{"formula": "CaMg8Pd4", "sg": "#12", "case": "Cu incorporated on the Pd sublattice (Cu_Pd), 1 in 8", "xc": "r²SCAN", "substitution energy E_sub [eV]": 1.34}
{"formula": "MnPt2Ni9", "case": "(0001) film, about 12 Å thick ({111} on the underlying cubic axes), with Fe for the outermost Ni", "xc": "HSE06", "mean density of states in a window of roughly ±0.2 eV centred on E_F [states/eV per atom]": 0.319, "electron spin polarization in an energy window around E_F [%]": -8.95, "largest local magnetic moment (spin contribution) [μB]": 3.896}
{"formula": "ZrNb2C3", "sg": "#71", "case": "neutral C vacancy defect (Vac_C) (site 1 of 2), 30-atom cell", "xc": "r²SCAN", "mean density of states in a window of roughly ±0.4 eV centred on E_F [states/eV per atom]": 0.301}
{"formula": "Nb3B4(100) surface", "sg": "#71", "case": "7.8 Å film", "xc": "r²SCAN", "mean density of states in a window of roughly ±0.2 eV centred on E_F [states/eV per atom]": 0.274}